{"compound": "TaSiC2", "space_group": "R3m", "method": "PET-MAD-S 1.6 (machine-learned potential)", "enthalpy of formation [eV/atom]": -0.06}
{"compound": "orthorhombic LuZrNO₂", "space_group": "#51", "method": "rSCAN", "remark": "doubtful: it includes the strain energy of another functional's geometry", "enthalpy of formation [eV/atom]": -2.63}
{"compound": "Heusler MnRh₂Ge", "method": "AM05", "remark": "doubtful: it includes the strain energy of another functional's geometry", "enthalpy of formation [eV/atom]": -0.38}
{"compound": "TiGeO4", "space_group": "Pmn21", "method": "MACE-MPA-0+D3(BJ) (machine-learned potential)", "enthalpy of formation [eV/atom]": -2.55}
{"compound": "trigonal ordered ZnS₀.₇₅Te₀.₂₅", "space_group": "#156", "method": "MACE-MPA-0 (machine-learned potential)", "enthalpy of formation [eV/atom]": -0.68}
{"compound": "WSSe", "space_group": "P3m1", "method": "PBE+D3(BJ)", "enthalpy of formation [eV/atom]": -0.74}
{"compound": "monoclinic CoPd₅Ge₂Si", "space_group": "#6", "method": "DFT-PBE", "enthalpy of formation [eV/atom]": -0.43}
{"compound": "BaHgTe2", "space_group": "R-3m", "method": "MACE-MPA-0 (machine-learned potential)", "enthalpy of formation [eV/atom]": -0.77}
{"compound": "monoclinic Y₂Mn₂AlB₂", "space_group": "#15", "method": "DFT-PBE", "enthalpy of formation [eV/atom]": -0.31}
{"compound": "monoclinic FeC₂N₂Te₂", "space_group": "#12", "method": "rev-vdW-DF2", "enthalpy of formation [eV/atom]": 0.30}
{"compound": "NbMnB4", "space_group": "Pmmm", "method": "MACE-MPA-0 (machine-learned potential)", "enthalpy of formation [eV/atom]": -0.49}
{"compound": "monoclinic HfPtS₄", "space_group": "#10", "method": "DFT (LDA)", "remark": "doubtful: it includes the strain energy of another functional's geometry", "enthalpy of formation [eV/atom]": -1.08}